Q: What does MACE-MPA-0 (machine-learned potential) give for ZrMg₂O₄ in Imma, No. 74?
A: The compression modulus is 140 GPa.

Task: estimate the MACE-MPA-0 (machine-learned potential) result for SnCa₂Te₃ in P3̄m1, No. 164.
Answer: compression modulus 37 GPa

Q: What does HSE06 give for Hg4S3Se in I4/mmm?
A: The compression modulus is 76 GPa.

Task: estimate the LDA result for ZnPdRhMg in F4̄3m, No. 216.
Answer: compression modulus 165 GPa